First-principles data

KSbTeO6 in P-31c, (0001) surface by r2SCAN (remark: may be polar) => specific surface energy 0.97 J/m^2
ZrTi2Al5 in I4/mmm, #139, (100) facet by r2SCAN => specific surface energy 1.84 J/m^2
FeCo in R-3m, #166, (02-21) facet by r2SCAN => specific surface energy 2.46 J/m^2
NaScSe2 in R-3m, #166, (10-17) facet by r2SCAN => specific surface energy 0.47 J/m^2
Mg4ZnO5 in C2/m, #12, (31-2) facet by r2SCAN => specific surface energy 1.03 J/m^2
D022 TaPd3, (114) facet by r2SCAN => specific surface energy 2.26 J/m^2
SrCaPb6 in P4/mmm, #123, (100) facet by r2SCAN => specific surface energy 0.48 J/m^2
orthorhombic perovskite SrNbO3, (001) facet by r2SCAN => specific surface energy 1.44 J/m^2
Ti4Os3Be in P4/mmm, #123, (104) facet by r2SCAN => specific surface energy 2.88 J/m^2
ZnTa2N4 in Fd-3m, (100) surface by r2SCAN => specific surface energy 1.47 J/m^2
Ni5Al3 in Cmmm, #65, (010) facet, no spin by r2SCAN => specific surface energy 2.25 J/m^2
Pd2Au3 in Cmcm, #63, (010) facet by r2SCAN => specific surface energy 1.17 J/m^2
Nb2PdSe6 in C2/m, #12, (20-1) facet by r2SCAN => specific surface energy 0.05 J/m^2
CdZn3S4 in P-43m, #215, (310) facet by r2SCAN => specific surface energy 0.72 J/m^2
Ra2GeS4 in Pnma, #62, (001) facet by r²SCAN+rVV10 => specific surface energy 0.37 J/m^2
Ta2CrB2 in P4/mbm, #127, (310) facet, no spin by PBEsol => specific surface energy 4.03 J/m^2